{"formula": "clean Cu(111) surface", "case": "surface Cu atom (bonded to 9 Cu, and to Si of the adsorbate; level with the adsorbate-free surface's top heavy atom; one of 2 alike) beside intact adsorbed SiH3, surface coverage 1.14 nm⁻²", "xc": "r²SCAN on r²SCAN+rVV10 geometries", "Bader atomic charge q(Cu) in the electronic ground state [e]": -0.04, "Cu Bader charge (core-hole state, incl. hole charge) [e]": 0.47, "spread of the Cu 2p3/2 initial-state shifts across like atoms (highest minus lowest) [eV]": 0.05}